Simulation summary

Calculations on the transfer of one N(CH3)2 ligand from adsorbed Al(N(CH3)2)2(Me-amd) to the Al/Sc-terminated Al3Sc(111) surface to leave adsorbed Al(N(CH3)2)(Me-amd) (Me-amd: N,N'-dimethylacetamidinate) with rev-vdW-DF2 (remark: the barrier may be too low, as DFT didn't follow the whole path) yield a stretched Al-N bond length in the TS geometry (bond breaking) of 2.70 Å, an imaginary frequency of the transition state (magnitude, rigid slab) of 71 cm-1, a q_ads(TS), net Bader charge of -0.63 e and a ΔZPE‡ (forward) of -0.04 eV.